DFT results

Q: What does GGA-PBEsol give for ErH₂K (space group P3̄m1)?
A: The magnetic moment is 0.65 Bohr magnetons per atom.

Q: What does GGA-PBE give for CsKMoF6 (space group F-43m) (+2.4% uniaxial strain along [111])?
A: The magnetic moment is 0.22 Bohr magnetons per atom.